Computed values

| crystal | space group | case | method | remark | result |
|---|---|---|---|---|---|
| C6H3Cl2NO2 | P2_1/m | under an applied pressure of 6 GPa | r2SCAN+D3(BJ) | doubtful | mh* (harmonic average over directions) 3.248 m_0 |
| B2CSe | I-42d | - | HSE06 | - | theoretical Eg 1.6 eV |
| ordered SnS0.25Se0.5Te0.25 | R3m | - | PET-MAD-S 1.6 (machine-learned potential) | - | elastic stiffness constant C44 22.56 GPa; Poisson's ratio νH in the Hill approximation 0.270; longitudinal sound speed in the polycrystalline material 2.930 km s⁻¹; transverse wave speed cT in a polycrystalline solid 1.646 km s⁻¹; θD^el 178.6 K |
| ordered Na3OCl0.5Br0.5 | Cmmm | - | DD-PBE0 | - | theoretical minimum direct band gap 4.822 eV |
| Cu2CdGeS2Te2 | Ama2 | - | PET-OMat-S (machine-learned potential) | - | K0 52 GPa |
| B19 WIr | - | under +1.12% shear between [001] and [100] | HISS | - | theoretical Eg 0.0 eV |
| Zr2GePTe2 | P-4m2 | with the lattice vectors of Zr2GeAsTe2 | r2SCAN+D3(BJ) | - | theoretical Eg 0.0 eV |
| Pd2NiSiGe2 | P-4m2 | - | PBEsol | - | theoretical Eg 0.0 eV |
| HfZrV2Se8 | P2/m | at 1 GPa | HSE06+D3(BJ) | - | magnetic moment per atom 0.2 Bohr magnetons per atom |
| CoPtCu5 | Cm | +1% biaxial strain in the (001) plane | vdW-DF-cx | - | DOS within ~0.2 eV of EF 0.720 states/eV per atom; spin polarization near EF -54.52 %; largest on-site spin moment 1.541 μB |
| Pb6CdTe7 | I4/mmm | - | PBEsol | - | enthalpy of formation -0.3 eV/atom |
| La3MnAlS7 | P6_3 | magnetic ordering: ferromagnetic | LDA+U | - | largest on-site spin moment 4.430 μB |
| LuGaB2O6 | R-3 | +3% biaxial strain in the (0001) plane | HSE06+BSE | doubtful | ground-state direct-exciton binding energy 1.093 eV; E_opt (first bright exciton) 5.759 eV; n at 589 nm including e–h interaction 1.935 |
| Ag2C3S3 | P-1 | on the lattice of Cu2C3S3 | r2SCAN | - | DOS within ~0.4 eV of EF 0.172 states/eV per atom |
| Ti2SSe3 | - | sheet, on the lattice of Sn2SSe3 | rSCAN | doubtful: the cells may differ in a second way, such as a distortion that only some of them made, so their differences needn't come from the stated change | ionisation energy 6.2 eV |
| Sr3C | Cmme | under an applied pressure of 1.5 GPa | PBEsol | - | mean atomic volume 32 Å^3/atom |